First-principles data

Within RPBE//r2SCAN+rVV10, bare buckled-dimer Si(100), p(2×2) cell, following HBr adsorption to 5.1 × 10¹⁴ molecules cm⁻² (in-plane supercell area: 1.18 nm2) (remark: a rebuilt layer, which a real surface needn't reach; r2SCAN+rVV10 missed its lab check on level shifts) is found to have a shift of the vacuum level from the unmodified surface (against the potential deep in the slab) of 0.30 eV.
Within r2SCAN+rVV10, HF-treated TiO2 anatase (101) (bare before treatment, 1.7 HF/nm² adsorbed) (in-plane supercell area: 1.16 nm2) is found to have a shift of the vacuum level from the unmodified surface (against the potential deep in the slab) of 0.09 eV.
Within RPBE//r2SCAN+rVV10, a rearranged form of fluorinated β-Ga2O3(010), with terminal F and bridging F, after replacing 2.9 O per nm² by 2 F each (1.37 nm² cell) (remark: a rebuilt layer, which a real surface needn't reach) is found to have a shift of the vacuum level from the unmodified surface (against the potential deep in the slab) of -0.05 eV.
Within rev-vdW-DF2//r2SCAN+rVV10, β-Si3N4(10-10) with 6.8 HF/nm² adsorbed on the bare surface (in-plane supercell area: 1.32 nm2) (remark: a rebuilt layer, which a real surface needn't reach) is found to have a shift of the vacuum level from the unmodified surface (against the potential deep in the slab) of -0.63 eV.
a rearranged form of hydroxylated hexagonal La2O3(0001), with OH, after replacing 0.8 OH per nm² by Cl (1.20 nm² cell) was studied in rev-vdW-DF2//r2SCAN+rVV10, where its shift of the vacuum level from the unmodified surface (against the potential deep in the slab) equals 0.26 eV.
fluorinated α-Al2O3(0001), with 15.3 bridging F per nm², after replacing 0.7 O per nm² by 2 F each (1.37 nm² cell) was studied in RPBE//r2SCAN+rVV10 (remark: a rebuilt layer, which a real surface needn't reach), where its shift of the vacuum level from the unmodified surface (against the potential deep in the slab) equals -0.01 eV.
Within HSE06//r2SCAN+rVV10, initially bare a-InGaZnO4 after replacement of 6.0 O/nm² with F (2 F per O replaced) (in-plane supercell area: 1.16 nm2) (remark: one patch of a glass that a learned potential made) is found to have a shift of the vacuum level from the unmodified surface (against the potential deep in the slab) of 0.30 eV.
Within r2SCAN+rVV10, hydroxylated monoclinic ZrO2(-111), with 4.5 bridging OH per nm², after replacing 0.8 OH per nm² by Cl (1.33 nm² cell) is found to have a shift of the vacuum level from the unmodified surface (against the potential deep in the slab) of 0.31 eV.